CeCu2Si2 (I4/mmm) (at 12 GPa) was studied in MACE-MPA-0 (machine-learned potential), where its lowest optical phonon at the zone centre (negative if imaginary) equals 97.45 cm⁻¹. Within SevenNet-l3i5 (machine-learned potential), FeCoMnNi (P2/m) (remark: not the ground state) is found to have a lowest optical phonon at the zone centre (negative if imaginary) of 92.94 cm⁻¹. GeNi9Sb2 (P4/mmm) was studied in HSE06 hybrid DFT, where its lowest optical phonon at the zone centre (negative if imaginary) equals 84.04 cm⁻¹. Al2CoFe4 (R-3m) was studied in EAM (force field), where its lowest optical phonon at the zone centre (negative if imaginary) equals 150.1 cm⁻¹. Ta2CoZn (P4/mmm) was studied in PET-OMat-S (machine-learned potential), where its lowest optical phonon at the zone centre (negative if imaginary) equals 93.25 cm⁻¹. Within MEAM (force field), CoMn2Ni5 (P3m1) is found to have a lowest optical phonon at the zone centre (negative if imaginary) of 50.21 cm⁻¹. Within PET-OMat-S (machine-learned potential), CrN7Ti5Zr (R3m) is found to have a lowest optical phonon at the zone centre (negative if imaginary) of 91.84 cm⁻¹. ordered Ti2Te2.5S0.5 (C2/m) was studied in PET-MAD-S 1.6 (machine-learned potential), where its lowest optical phonon at the zone centre (negative if imaginary) equals 52.99 cm⁻¹. In6K (Pm-3m) was studied in DFT (PBEsol), where its lowest optical phonon at the zone centre (negative if imaginary) equals -39.04 cm⁻¹. Within rVV10, C6H12N2S4 (P-1) is found to have a lowest optical phonon at the zone centre (negative if imaginary) of 68.35 cm⁻¹. Within PET-MAD-S 1.6+D3(BJ) (machine-learned potential), BeHg3Se2Te2 (Cmm2) is found to have a lowest optical phonon at the zone centre (negative if imaginary) of 10.98 cm⁻¹. Within AM05, HgZn2Te3 (Imm2) is found to have a lowest optical phonon at the zone centre (negative if imaginary) of 31.00 cm⁻¹.